{"compound": "rocksalt tin arsenide", "system": "+2% uniaxial deformation along [001]", "method": "DFT (LDA)", "average DOS within approximately ±0.2 eV of the Fermi level [states/eV per atom]": 0.316, "mean magnitude of the group velocity on the Fermi surface [10⁵ m/s]": 14.84}
{"compound": "Ru2Al3", "space_group": "I4/mmm", "method": "DFT-r2SCAN", "remark": "doubtful", "average DOS within approximately ±0.2 eV of the Fermi level [states/eV per atom]": 0.237}
{"compound": "Al2NP", "space_group": "R-3m", "method": "DFT-r2SCAN", "average DOS within approximately ±0.2 eV of the Fermi level [states/eV per atom]": 0.172, "mean magnitude of the group velocity on the Fermi surface [10⁵ m/s]": 8.283, "free-carrier plasma energy averaged over all directions [eV]": 5.287, "bare in-plane plasma frequency ω_p,ab [eV]": 5.765, "Drude ħω_p (c-axis component) [eV]": 4.170, "directionally averaged resistivity–mean free path product [10⁻¹⁶ Ω m²]": 15.57}
{"compound": "fluorite-type lutetium dihydride", "space_group": "Fm-3m, cubic", "system": "+2.25% equibiaxial strain in (001)", "method": "vdW-DF-cx", "average DOS within approximately ±0.2 eV of the Fermi level [states/eV per atom]": 0.196, "mean magnitude of the group velocity on the Fermi surface [10⁵ m/s]": 7.137, "strain-induced change in total energy [meV/atom]": 5.187, "average in-plane stress (σ_xx + σ_yy)/2 (tensile > 0) [GPa]": 3.510}